Compound; Case; Theory; Remark; Minimum ALD-window substrate temperature (50–400 °C scanned) [°C]
Rh(CH2CHCH2)3/O3 thermal ALD process for Rh on Rh(111); doses: 10 Pa for 2 s then 100 Pa for 10 s, with 5 s purges; a mean-field microkinetic model on rev-vdW-DF2 (worse than guessing on published processes); "this model missed its lab check; depends on steps whose barriers are unknown; the model has no sink for the precursor's carbon, so any that stays limits growth; rests on which adsorbates are assumed to crowd each other; the precursor may go on decomposing, so the real window may end far lower; the film may be impure"; 175